{"compound": "TaMoNiAl", "space_group": "F-43m", "method": "r²SCAN", "formation enthalpy [eV per atom]": -0.18}
{"compound": "Cd2Zn3Se2Te3", "space_group": "Cm", "system": "Cl substituting for Se (next to 3 Cd and 1 Zn), 25% Cl", "method": "HSE", "theoretical largest gap near EF [eV]": 1.496, "theoretical E_LUMO − E_HOMO [eV]": 0.000}
{"compound": "V₃C", "space_group": "Pnma", "method": "r²SCAN+rVV10", "theoretical band gap Eg [eV]": 0.00}
{"compound": "Pt₇Cu", "space_group": "Fm-3m", "system": "substitutional lead impurity at the copper site, 1 in every 4 substituted", "method": "HSE", "density of states within about 0.4 eV of the Fermi energy [states/eV per atom]": 0.850}
{"compound": "Ti₂Rh₆B", "space_group": "Fm-3m", "system": "neutral missing titanium atom, 36-atom simulation cell, with respect to the elemental phases", "method": "r²SCAN", "remark": "doubtful", "defect formation energy [eV]": 4.62}
{"compound": "Ti₅Nb", "space_group": "Amm2", "method": "r²SCAN", "cell parameter a [Å]": 4.438, "b lattice parameter [Å]": 3.251, "lattice parameter c [Å]": 14.48, "mass density [g cm⁻³]": 5.281, "mean nearest-neighbour distance [Å]": 2.800, "smallest interatomic separation [Å]": 2.790}
{"compound": "CaAl₂O₄", "space_group": "P2₁/m", "system": "substitutional bromine impurity at the oxygen site (site 3 of 4), 1 in every 16 substituted", "method": "GGA-PBEsol", "ΔE_sub [eV]": 7.27}
{"compound": "La₄Sn₃PbO₄", "space_group": "I4mm", "method": "r²SCAN", "remark": "doubtful", "density of states within about 0.4 eV of the Fermi energy [states/eV per atom]": 0.241}
{"compound": "tetragonal WO3", "space_group": "P4/ncc", "system": "Cd substituting for W, 1 in 8", "method": "GGA-PBEsol", "remark": "doubtful: the moment doesn't fit the electron count, so bands are partly filled on this k-mesh", "net spin magnetic moment per cell [μ_B]": 0.886, "largest local spin magnetic moment μ_spin [μ_B]": 0.938}
{"compound": "NiCuSb₂", "space_group": "P-3m1", "system": "(10-10) facet, film 10.5 angstroms in thickness", "method": "GGA-PBEsol", "density of states within about 0.2 eV of the Fermi energy [states/eV per atom]": 0.458}
{"compound": "SrZnSi", "space_group": "P63/mmc", "method": "r²SCAN", "cell parameter a [Å]": 4.271, "lattice parameter c [Å]": 9.052, "mass density [g cm⁻³]": 4.206, "mean nearest-neighbour distance [Å]": 2.760, "smallest interatomic separation [Å]": 2.466, "observed": "a = 4.3, c = 9.02 Å (Ni2In type, X-ray diffraction), density 4.13 g/cm³ (Ni2In type, direct density measurement)"}
{"compound": "Ti₆PtGe₂", "space_group": "P-62m", "system": "neutral missing germanium atom, 27-atom simulation cell, with respect to the elemental phases", "method": "HSE", "remark": "doubtful: it includes the strain energy of another functional's geometry", "defect formation energy [eV]": 4.23}